Formula, Space group, Case, Method, Remark, Result
Ru adatom on a pseudomorphic monolayer of Pd on Ru(0001), -, -, transition-state theory on RPBE with r²SCAN+rVV10's prefactor, "not checked against measurements; the added element's arrangement is assumed; only a scale, as the barrier is under 3 kT", single-path hopping rate in the most favorable direction at 250 °C 1.5e+11 s⁻¹; single-path hopping rate in the most favorable direction at 400 °C 2.6e+11 s⁻¹
"AlCl3 on a Si(100)-(2×1) slab whose dimers each hold one NH2 and one H, with all NH2 on the same side of the row", -, "coverage 0.85 per nm², intact", RPBE-D3//r²SCAN+rVV10, not checked against measurements, adsorption energy relative to ½ Al2Cl6 -1.36 eV
HfZrO4 (HZO), Pc, "vacancy-nitrogen pair (V_{O}–N_{O}), polar orthorhombic phase, Hf and Zr in alternate (001) planes, charge -1, on the O site with 2 Hf at 2.12 to 2.24 Å and 2 Zr at 2.15 to 2.26 Å and the O site with 2 Hf at 2.13 to 2.25 Å and 2 Zr at 2.13 to 2.26 Å, atom: N with 2 Hf at 2.08 to 2.13 Å, 2 Zr at 2.11 to 2.23 Å and 3 O at 2.59 to 2.70 Å, part of the defect", DFT-r2SCAN, -, ground-state q_Bader(N) -1.70 e
aqueous cleavage of the Ge-Ge bond of GeH2(GeH3)-GeH3 (a cluster model of germanium) by HF with HCl, -, "3 further explicit waters, etchant at 1 mol/L, its parts already together, direct path with no adduct", ωB97M-V/C-PCM//B3LYP-D4, this method missed its lab check; the change with temperature is unreliable; ωB97M-V's barriers for Ge and SiGe are far above those from measured etch rates, log10(k_Eyring/s⁻¹) per bond at 80 °C with 1 mol/L pre-associated etchant -14.1
amorphous In-Ga oxide (In:Ga = 3:1), -, "O atom (bonded to 1 In and 2 Ga; 2.87 Å from the defect) at interstitial H (charge +1; as a hydroxyl; nearest metals In at 2.8 Å, Ga at 2.9 Å, In at 2.9 Å, In at 3.1 Å and In at 3.1 Å)", DFT-r2SCAN, "not checked against measurements; a learned potential made the glass; includes a lasting rearrangement of the glass; without the cell's charged background, about 0.2 eV higher per unit of positive charge; with the core hole its sign may differ", initial-state contribution to the O 1s binding energy shift from the average over O atoms in the defect-free film 0.04 eV; defect-induced initial-state shift in the O 1s binding energy of the same atom -0.01 eV
MgCl(SH)⁻(g) → MgCl⁻(g) + SH(g), -, -, ωB97M-V//ωB97X-D3(BJ), not checked against measurements, ΔE_diss(0 K) 2.85 eV
gaseous GeI⁻, -, "triplet, anion of: iodogermylidyne radical", ωB97X-D3(BJ), -, Hirshfeld charge on Ge -0.54 e; Hirshfeld charge on I -0.46 e; net Hirshfeld spin population at the Ge site 1.83; net Hirshfeld spin population at the I site 0.17
Ge(100)-(2×1):H with one H bonded to each Ge of every dimer, -, "band of the Ge-N stretch of N bonded to two C and Ge (mixed with the skeletal bend at N bonded to two C and Ge; one mode per cell) at the reacting site after the step Ge-H* + SiMe3(NMe2) → Ge-NMe2* + SiHMe3, 1.3 nm² cell", r²SCAN+rVV10, the product may have lower forms, mean bond length ⟨r⟩ of the stretching bonds 1.862 angstrom; Cartesian force constant of the bonded pair projected onto the bond axis 14.6 eV/Å²; contribution of the assigned motion to the band 52 %
"disordered RuO2 layer on Ru(0001), with 3.8 OH per nm² (a model of ruthenium's native oxide)", -, "reaction MoCl5 → MoCl4* + Cl*, 1.57 nm² cell, gas at 10 Pa", transition-state theory on rev-vdW-DF2//r²SCAN+rVV10, this method missed its lab check on sticking probabilities; a lower path may exist; its electronic state is in doubt; one patch of a glass that a learned potential made; other bonds change too, "log10 kr (reverse reaction, kr in s⁻¹) at 250 °C 8.6"
SiH2Me2 adsorbed on α-cristobalite SiO2(101) with 4.9 single silanols per nm², -, "coverage 0.61 per nm², intact", HSE06-D3//r²SCAN+rVV10, the same calculation in r2SCAN+rVV10 missed its lab check, "energy of adsorption, negative when adsorption is favorable -0.46 eV"
gas-phase reaction POF3 → PF3 + O, -, -, ωB97M(2)//PBE0-D3(BJ), not checked against measurements, ΔH_298K of reaction 536.5 kJ/mol
"atomic F adsorbed on Si-terminated RhSi(011) (MnP structure type, axes b < a < c)", -, 1.58 nm² cell, rev-vdW-DF2, "the surface itself rearranges; may be far too high, as forms that rebuild the surface were set aside", Φ at 12.6 adsorbates per nm² 6.87 eV; average QTAIM (Bader) charge per adsorbate at 12.6 nm⁻² -0.83 e; Φ at 17.7 adsorbates per nm² 7.02 eV; average QTAIM (Bader) charge per adsorbate at 17.7 nm⁻² -0.82 e; Φ at 18.9 adsorbates per nm² 7.19 eV; average QTAIM (Bader) charge per adsorbate at 18.9 nm⁻² -0.82 e
amorphous Ga-Zn oxide (Ga:Zn = 1:1), -, "Zn atom (neighbours O at 1.97, 2.01 and 2.11 Å; H at 1.66 Å; nearest metal Zn at 2.64 Å; 1.66 Å from the defect) at interstitial H (charge -1; as H on metal; nearest metals Zn at 1.7 Å, Zn at 1.9 Å, Zn at 2.3 Å, Zn at 2.8 Å and Zn at 3.0 Å)", DFT-r2SCAN, such values missed their lab check; a learned potential made the glass; usually not the lowest form at this charge; includes a lasting rearrangement of the glass, zinc-67 quadrupolar coupling C_Q 33.4 MHz; ηQ 0.55
the gas-phase reaction Hf(NMe2)3(OtBu) → Hf(NMe2)3(OH) + Me2C=CH2, -, -, r²SCAN-D4//PBE0-D3(BJ), not checked against measurements, ΔH_298K for the reaction 74.4 kJ/mol
CH3CCHC on the Ni/Si-terminated NiSi(010) surface (b < a < c setting), -, -, RPBE//rev-vdW-DF2, the same calculation in rev-vdW-DF2 missed its lab check, formation energy referenced to gas-phase CH4 and H2 4.84 eV
Sc(CH3NC(CH3)NCH2) adsorbed on Sc/Si-terminated ScSi(010) (axes c < a < b), -, -, rev-vdW-DF2, -, nearest surface Si distance from adsorbate Sc 2.59 angstrom; minimum Sc-Sc bond length between adsorbate and surface 3.28 angstrom; nearest surface Sc distance from adsorbate C 2.33 angstrom; nearest surface Sc distance from adsorbate N 2.23 angstrom; largest Sc-N bond length inside the adsorbate 2.27 angstrom; largest C-N bond length inside the adsorbate 1.47 angstrom